Crystal  Symmetry  Case  Method  Remark  Result
fully passivated Ge(100)-2×1 with one SH on each dimer atom along one side of the row and one H on each along the other  -  band of the Ge-S stretch of SH bonded to Ge (3 modes per cell) at the reacting site before the step S-H* + Hf(NMe2)4 → S-Hf(NMe2)3* + HNMe2, cell area 1.3 nm²  r²SCAN+rVV10  not checked against measurements  out-of-plane IR intensity per cell 16 km/mol
GaAs  -  N_As-Mg_Ga pair, charge -1, C3v symmetry, local vibrational mode: the 3rd highest of 3  HSE06 at r²SCAN's lattice  -  harmonic vibrational frequency (64-site supercell, single k-point) 312 1/cm
rhombohedral BaTiO3  R3m  Ta on Ba's site  r²SCAN with HSE06 band edges + a polaron self-interaction correction  such peaks were too low in GaN  PL band maximum ħω_max for radiative capture of a VBM hole in charge state +2 2.95 eV
scandium-doped wurtzite Zn0.67Mg0.33O (12.5% of the cation sites) with 6.25% compensating cation vacancies  -  zero pressure, one Zn23Mg16Sc6O48 SQS  DFT (LDA)  not checked against measurements  longitudinal acoustic velocity along c (open circuit) 5.54 km s⁻¹
single O2 molecule in an interstitial position in amorphous InGaZnO4 cooled from the melt at 3 K/ps  -  averaged over void-adjacent sites  HSE06 (relaxed in HSE06)  a learned potential made the glass; not checked against measurements; it may sooner change its charge at most sites; a lower hop is often missed; one hop doesn't show how mobile it is; the sites that gave a value needn't be typical  lowest barrier for an elementary O2 migration step at charge 0 1.69 eV
rhombohedral perovskite LaAlO3  -  migration of the palladium interstitial, path: the lowest for long-range travel, charge +2  DFT (r2SCAN)  rough, as the host's stress is far from linear; a rival form or path lies close; depends on the cell's size; it may have changed its form; not checked against measurements  migration barrier Em (ε_biaxial = +2%, (001) plane) 3.001 eV
Cl-covered Ge(110)  -  neutral As atom on Ge's site, 1.36 nm² cell  HSE06-D3(BJ)//r²SCAN+rVV10  r2SCAN+rVV10 missed its lab check; includes the strain of a crowded layer; its electronic state is in doubt  6th-to-2nd-layer segregation energy, negative when segregation is favoured 0.00 eV; E_seg (layer 6 → layer 3), negative if favorable -0.06 eV
ZrSi2  Cmcm  C49 structure, axes c < a < b, in tension along [010], other stresses relaxed  DFT (r2SCAN)  -  lowest phonon frequency at 17.5% tensile strain (small-supercell wavevectors, translational modes excluded, negative if imaginary) 2.23 THz
HO2⁻-mediated oxidation of the Si-Si bond of SiH3-SiH3 (cluster model for Si) in water  -  4 additional explicit water molecules, 1 M etchant, stepwise oxidation  DLPNO-CCSD(T)/CBS//B3LYP-D4 plus ωB97M-V/SMD solvation  this method missed its lab check  G(reactant complex) − G(separated reactants) at 25 °C 19.8 kJ/mol; Gibbs free energy of the first transition state (Si-O bond formation) relative to the separated reactants at 25 °C 33.6 kJ/mol; free energy of the adduct intermediate relative to the isolated reactants at 25 °C 26.3 kJ/mol; TS2 free energy relative to the sum of the isolated reactants (Si-O forms as Si-Si and O-O break with H transfer, T = 25 °C) 49.0 kJ/mol; free energy of the product complex with respect to the isolated reactants at 25 °C -512.7 kJ/mol
H3PO4-assisted hydrolysis of the Si–Si bond in the silicon cluster model Si(SiH3)2F-SiH3 in aqueous solution  -  3 additional explicit H₂O, etchant at 1 mol L⁻¹, alternative pathway (associative) rather than the lowest found  PBE0-D3(BJ)/SMD//B3LYP-D4  this method missed its lab check  effective activation Gibbs energy at 25 °C (maximum rise above the lowest preceding minimum, reactants included) 118.9 kJ/mol
alpha-Al2O3  No. 167  C_i defect, q = -2, defect density 1×10²⁰ cm⁻³, RTA at 300 K, without phonon-carrier scattering  r²SCAN + T-matrix and Boltzmann transport  this method missed its lab check on dopants that give free carriers; the defect's scattering is probably a little low  upper cutoff frequency for 50% of the cumulative phonon thermal conductivity 4.1 THz; phonon MFP at 50% thermal conductivity accumulation 41 nm
baddeleyite (ZrO2)  -  Si_Zr-C_O pair, charge +1, spin 1/2, on the O site with 4 Zr at a mean 2.21 Å, about C1 symmetry, nucleus: O with 1 Si at 1.65 Å and 2 Zr at 2.13 to 2.20 Å, 2.68 Å from the atom with the most spin  hybrid DFT (HSE06)  this charge is never the stable one  ¹⁷O HFC principal value Aii (lowest in magnitude) -2.40 MHz; ¹⁷O HFC principal value Aii (second largest in magnitude) -2.80 MHz; oxygen-17 hyperfine interaction tensor eigenvalue farthest from zero -7.27 MHz; core spin-polarisation contribution to A_iso(¹⁷O) 1.01 MHz
O-deficient orthorhombic Pca2_1 Hf0.5Zr0.5O2 with uncompensated vacancies on 3.12% of the O sites  -  film orientation (111), biaxial strain 0%, one Hf16Zr16O62 SQS, switching path: uniform, via tetragonal  DFT (r2SCAN)  the same calculation in r2SCAN+rVV10 missed its lab check; real films switch at far lower fields  Ec,int from the path's maximum slope, forward direction 14.5 MV/cm; intrinsic coercive field from the maximum slope of the switching path, backward 14.6 MV/cm
homogeneous gas-phase protolytic reaction between TiI4 and CH3CH2OH producing Ti(CH3CH2O)I3 and HI  -  -  transition-state theory with Eckart tunneling on ωB97M-V//ωB97X-D3(BJ)  this method missed its lab check on rates  log10 of the fraction of collisions leading to reaction at 100 °C (high-pressure limit) -7.0; log10 of the fraction of collisions leading to reaction at 200 °C (high-pressure limit) -6.6; log10 of the fraction of collisions leading to reaction at 300 °C (high-pressure limit) -6.3; log10 of the fraction of collisions leading to reaction at 400 °C (high-pressure limit) -6.1
oxygen vacancy with incorporated hydrogen near the interface between amorphous Al2O3 and the amorphous SiO2 beneath it  -  in the amorphous Al2O3, 5.2 Å away from interface 1  hybrid DFT (HSE06)  one site in one model; includes a wider rearrangement of the stack; a lower structure may be missing; the passivant doesn't stay bonded at the defect; its depth differs with its charge; not checked against measurements  reaction energy for defect passivation using H2 molecules as source or sink of atoms, Fermi level at the middle of the amorphous Al2O3 band gap (exothermic negative) -1.03 eV
bond-breaking attack by aqueous HF, with HCl present, on the Si–O bond of the low-k SiOCH model cluster Si(CH3)2(OH)–OSiH3  -  3 extra explicit H2O, [preassociated etchant] = 1 M, associative mechanism  ωB97M-V/SMD//B3LYP-D4  this method missed its lab check  gas-phase electronic energy term in the Gibbs free energy barrier ΔG‡ at 25 °C -10.4 kJ/mol; solvation contribution to the Gibbs free energy of activation (implicit solvent, 25 °C) 8.7 kJ/mol; zero-point correction to the Gibbs free energy barrier at 25 °C 9.8 kJ/mol; finite-temperature enthalpy correction to the Gibbs free energy barrier (without ZPVE) at 25 °C 3.2 kJ/mol; ΔG‡ − ΔH‡ at 25 °C (entropic term, −TΔS‡) 47.9 kJ/mol